Simulation summary

Formula, Symmetry, Method, Density [g/cm³], Mean distance to the nearest neighbour [Å], Lattice constant a [Å], Lattice constant b [Å], Lattice constant c [Å], Β of the conventional cell [°]
Pb2GeF8, C2/m, r2SCAN meta-GGA, 6.210, 2.008, 10.19, 7.464, 4.743, 108.6